Calculated properties

formula & symmetry & system & theory & remark & result \\
\hline
amorphous In-Ga-Zn oxide (In:Ga:Zn = 1:2:1) & - & O atom (bonded to 1 In, 1 Ga and 1 Zn at 1.92 to 2.16 Å), defect-free, quenched sample 1 & LAK on r²SCAN geometries & such values missed their lab check; a learned potential made the glass & ¹⁷O quadrupole coupling constant (C_Q) 4.96 MHz \\
amorphous SiO2 with 4.1 OH per nm² & - & tetrakis(tert-butoxo)hafnium adsorbed on a full inhibitor layer of butylphosphonic acid (bound by BuPO3H2 + OH* → PC4H10O3* + H2O; 3.4 per nm²), 1.45 nm² cell & transition-state theory on optB88-vdW//r²SCAN+rVV10 & not checked against measurements; crowded by its periodic images; one patch of a glass that a learned potential made; the slab has a lower form; with estimated vibrations & kB T² d ln k_des/dT for molecular desorption at 250 °C 1.33 eV; log10(k_des/s⁻¹) for molecular desorption at 150 °C 5.0; log10(k_des/s⁻¹) for molecular desorption at 250 °C 8.0; log10(k_des/s⁻¹) for molecular desorption at 350 °C 10.1 \\
SiClI adspecies on the Si termination of tetragonal WSi2(112) & - & - & rev-vdW-DF2 & - & shortest Si_ads–Si_surf distance 2.28 Å; d_min(Si–W), adsorbate Si to surface W 2.54 Å; r(Cl–Si) within the adsorbate 2.09 Å; r(Si–I) within the adsorbate 2.51 Å \\
N-substituted O site in an a-Al2O3 stack with TiN(001) electrodes on both sides and 5.2 more O per square nanometre & - & 1.9 Å from the electrode's outer plane at interface 1, at a site bonded to 2 Al + 1 Ti, 8.6×10¹³ per cm² & r²SCAN & one site in one model & Bader electron transfer from the defect to the electrode -0.23; shortest bond length of the N atom, to Ti 1.77 Å; QTAIM atomic charge of N -1.81 e \\
monoclinic zirconium dioxide & - & Sc_Zr, charge -1, atom: Zr with 7 O at 2.01 to 2.30 Å, 3.9 Å from the defect & PBEsol ΔSCF on r²SCAN geometries & such values missed their lab check, which had only other elements & EB(Zr 3d) − EB(Zr 3d, perfect crystal) -0.24 eV \\
titanium mononitride (TiN) & No. 225 & free-standing (100) slab, 0.64 nm thick,, 3 atomic layers, with 5.6 O atoms/nm² adsorbed in an ordered layer on the top face & r²SCAN & this method missed its lab check on elements' work functions; partly reconstructed from the ideal cut & mean work function φ (upper and lower surfaces) 4.86 eV \\
BP & F-43m & perfect screw dislocation, Burgers vector 1/2⟨110⟩, line along ⟨110⟩, lowest core structure found, dipole array with cores 16 Å apart & r²SCAN & not checked against measurements & smallest B-P bond distance in the core region 1.87 Å; longest B–P bond length in the core 2.12 Å; d_P-P (core) 2.36 Å; d_B-B (core) 1.88 Å \\
P63mc 4H-SiC with 2.08% Ga occupancy of the C sublattice (1.0×10²¹ cm⁻³) & - & periodic array of neutral dopants, site beside 4 Si (hexagonal), at the undoped r2SCAN lattice, site symmetry 3m, no spin-orbit coupling & r²SCAN & not checked against measurements; another form is close in energy, and other methods may prefer it; the valence band edge is ill-defined & calculated mean energy of the minority-spin Ga p level in the gap (above the valence band edge) 0.94 eV; calculated bottom of the minority-spin Ga p level in the gap (above the valence band edge) 0.68 eV; calculated top of the minority-spin Ga p level in the gap (above the valence band edge) 1.14 eV; filling of the minority-spin Ga p level in the gap 67 %; share on Ga of the minority-spin Ga p level in the gap 30 % \\
Ti at the symmetric [1-100] tilt grain boundary with (11-24) boundary plane in hcp Ru & - & substituting on the most open Ru site, one solute atom per 0.65 nm² & r²SCAN & this method missed its lab check & solute segregation energy, referenced to a substitutional site in bulk Ru (negative values favour segregation) -0.37 eV \\
α-aluminum oxide & - & Br_O, charge +1, no free-carrier scattering, 1e20 defects/cm³ & HSE06 (partly with r²SCAN force constants) + T-matrix and Boltzmann transport & the same calculation in r2SCAN missed its lab check on dopants that give free carriers; the defect's scattering is probably a little low & lattice thermal conductivity perpendicular to the c axis at 300 K 27.1 W m⁻¹ K⁻¹; c-axis lattice thermal conductivity κL at 300 K 28.0 W m⁻¹ K⁻¹ \\
excess Na atom in non-crystalline ZnSnO3 & - & charge +1, mean over cells & r²SCAN & not checked against measurements; a learned potential made the glass & migration energy barrier to a distance of 10 Å, referenced to the lowest site 1.95 eV \\
an interstitial N2 molecule in amorphous In-Zn oxide (In:Zn = 1:2) & - & charge 0, as an N2 molecule, with N bonded to In at 2.40 Å, and N bonded to Zn at 2.35 Å & r²SCAN & a learned potential made the glass & internuclear separation of the bonded N–N pair 1.096 Å; highest defect-mode frequency in the harmonic, fixed-host approximation 2354 cm^-1; mean atoms-in-molecules (AIM) charge of that nitrogen -0.06 e \\